La2Au4AlGe3 (P-4m2, no. 115); r2SCAN meta-GGA; DOS at the Fermi level (SOC included) 0.33 per eV per atom
YIr2Ge2 (P4/nmm, no. 129); r2SCAN meta-GGA; DOS at the Fermi level (SOC included) 0.48 per eV per atom
SrYAu2Ga2 (P-3m1, no. 164); r2SCAN meta-GGA; DOS at the Fermi level (SOC included) 0.47 per eV per atom
Ac2MnSbS6 (P21/c); r2SCAN meta-GGA; DOS at the Fermi level (SOC included) 0.12 per eV per atom